GGA-PBEsol gives Ga$_{4}$NPAs$_{2}$ (C2) a relative energy vs. P$\bar{4}$m2 ordering of -3.717 meV atom⁻¹. GGA-PBEsol predicts that BAlPSb (I2$_{1}$2$_{1}$2$_{1}$) has a relative energy vs. P$\bar{4}$m2 ordering of -33.79 meV atom⁻¹. SCAN gives ordered NiS$_{0.5}$Se$_{0.5}$ (Cmmm) (remark: doubtful: it includes the strain energy of another functional's geometry) a relative energy vs. P$\bar{4}$m2 ordering of 28.96 meV atom⁻¹. HSE predicts that ordered Hg$_{0.5}$Cd$_{0.5}$Se$_{0.5}$Te$_{0.5}$ (Fmm2) (remark: doubtful: it includes the strain energy of another functional's geometry) has a relative energy vs. P$\bar{4}$m2 ordering of -0.919 meV atom⁻¹. r²SCAN predicts that copper indium diselenide (Ima2) (Ima2 order) has a relative energy vs. P$\bar{4}$m2 ordering of 29.14 meV atom⁻¹. HSE03 predicts that AlZnCo$_{2}$Rh$_{2}$Ti$_{2}$ (P4mm) (remark: doubtful: it includes the strain energy of another functional's geometry) has a relative energy vs. P$\bar{4}$m2 ordering of -152.9 meV atom⁻¹. r²SCAN gives copper gallium sulfide (Ima2) a relative energy vs. P$\bar{4}$m2 ordering of 45.27 meV atom⁻¹. r²SCAN predicts that ordered MgS$_{0.25}$Se$_{0.5}$Te$_{0.25}$ (C2) has a relative energy vs. P$\bar{4}$m2 ordering of -0.998 meV atom⁻¹. B3LYP gives Cd4S2SeTe (I-42m) (remark: doubtful: it includes the strain energy of another functional's geometry) a relative energy vs. P$\bar{4}$m2 ordering of -3.156 meV atom⁻¹. SevenNet-l3i5 (machine-learned potential) gives Al$_{2}$PdCo$_{2}$IrMn$_{2}$ (P4mm) a relative energy vs. P$\bar{4}$m2 ordering of 49.29 meV atom⁻¹. vdW-DF-C09 predicts that ordered Cs$_{0.5}$K$_{1.5}$S (Ibam) (remark: doubtful: it includes the strain energy of another functional's geometry) has a relative energy vs. P$\bar{4}$m2 ordering of -10.42 meV atom⁻¹.